According to r²SCAN, tetragonal HfSrO3 (I4/mcm) (ε_[110] = +0.75%, uniaxial) (remark: doubtful) has a direction-averaged hole mass mh (harmonic mean) of 2.170 mₑ.
At the mBEEF level, AlIn3O (Pm-3m) shows a ΔHf of -0.07 eV per atom.
At the DFT-LDA level, Pt2MoSe5Te (Cm) (remark: doubtful: the gap is so narrow that the bands may be crossed or inverted) shows a calculated energy band gap of 0.04 eV.
According to PBEsol+DMFT, AlGaPd2Co2Mn2 (P-4m2) has a largest screened d-shell local moment in the paramagnetic phase of 3.736 Bohr magnetons and a largest instantaneous d-shell magnetic moment of 3.858 Bohr magnetons.
According to SevenNet-0 (machine-learned potential), AlZn7Ca2 (P-4m2) has a Hill-averaged shear modulus GH of 13.12 GPa, a Young's modulus (Voigt–Reuss–Hill average) of 36.40 GPa, an elastic constant C11 of 62.28 GPa, an elastic constant C12 of 43.48 GPa, an elastic constant C13 of 51.36 GPa and an elastic constant C33 of 81.23 GPa.
According to r²SCAN, Co2C (Pnnm) (ε = -2.25% along [100], all other strain components zero) has a mean distance to the closest neighbouring atom of 1.868 angstrom, a d_min(Co–first shell) of 1.868 angstrom and a first-shell Co bond distance (max.) of 1.882 angstrom.
According to GGA-PBEsol, GaV6N (R-3) has an atomic volume of 12.3 A^3/atom.
According to AM05, CuV3Hf2 (R-3m) has a DOS within ~0.2 eV of EF of 1.119 states/eV per atom.